r2SCAN predicts that Cu3FrS2 (P-3m1, trigonal) has an orientationally averaged effective hole mass (harmonic average) of 0.705 m0. LDA predicts that AlAs3Ga4N2 (C2, monoclinic) has an orientationally averaged effective hole mass (harmonic average) of 0.864 m0 and a mixing enthalpy with respect to I-4 Ga4AlN5 and I-4 Ga4AlAs5 of 158.3 meV atom⁻¹. PBEsol predicts that LuNb2O8Y (I-4, tetragonal) has an orientationally averaged effective hole mass (harmonic average) of 1.922 m0 and a highest Gamma-point phonon wavenumber of the calculated cell of 784.2 cm⁻¹. WC predicts that Ba2SrS3 (P-3m1) has an orientationally averaged effective hole mass (harmonic average) of 0.515 m0. mTASK predicts that HgMgTe4Zn2 (I-4, tetragonal) has an orientationally averaged effective hole mass (harmonic average) of 0.284 m0. PBEsol gives Al4As3Ga2Sb3 (Pmm2, orthorhombic) an orientationally averaged effective hole mass (harmonic average) of 0.146 m0, a VRH shear modulus G of 33.83 GPa, an aggregate Young's modulus Y (VRH) of 85.58 GPa, a Poisson's ratio (Hill) of 0.265 and a theoretical Vickers hardness (H_v, empirical model) of 5.108 GPa. LDA predicts that KLaO2 (R-3m, rhombohedral) has an orientationally averaged effective hole mass (harmonic average) of 1.505 m0. LMBJ predicts that Ca3S4Sr (P4/mmm, tetragonal) has an orientationally averaged effective hole mass (harmonic average) of 0.661 m0. r2SCAN gives CaGa4P4S (R3m, rhombohedral) an orientationally averaged effective hole mass (harmonic average) of 0.281 m0. LDA gives CNNaO (R3m, rhombohedral) (at 2.5 gigapascals) an orientationally averaged effective hole mass (harmonic average) of 2.122 m0. PBEsol gives In2Mg3Se6 (R3, rhombohedral) an orientationally averaged effective hole mass (harmonic average) of 0.489 m0. r²SCAN+rVV10 gives Ag2KRbSe2 (P4mm, tetragonal) (remark: doubtful) an orientationally averaged effective hole mass (harmonic average) of 0.826 m0. MS0 predicts that BaCaO6Os (P3, trigonal) (remark: doubtful) has an orientationally averaged effective hole mass (harmonic average) of 2.634 m0. MGGAC gives Se3Y2 (C2/m, monoclinic) an orientationally averaged effective hole mass (harmonic average) of 0.633 m0. r2SCAN predicts that K4NiSe4Zn (C2/m, monoclinic) (remark: doubtful) has an orientationally averaged effective hole mass (harmonic average) of 0.631 m0. PBEsol predicts that MgPb4SeTe4 (C2/m, monoclinic) has an orientationally averaged effective hole mass (harmonic average) of 0.153 m0, a VRH shear modulus G of 25.07 GPa, an aggregate Young's modulus Y (VRH) of 63.89 GPa, a highest Gamma-point phonon wavenumber of the calculated cell of 179.1 cm⁻¹, a Poisson's ratio (Hill) of 0.275 and a v_L (polycrystal) of 3.221 km s⁻¹.